Calculated properties

Compound & Case & Functional & Remark & min. In-P bond distance [angstrom] & d$_{max}$(In–P) [angstrom] & Surface–adsorbate In–Cl bond length [angstrom] \\
\hline
bare InP (110) substrate & surface In atom (bonded to 3 P, and to Cl of the adsorbate; 0.3 Å below the adsorbate-free surface's top heavy atom) beside the adsorbed product of the step HfCl4 → HfCl3* + Cl*, adsorbed at an areal density of 0.68/nm² & r2SCAN+rVV10 & the product may have lower forms & 2.52 & 2.68 & 2.38 \\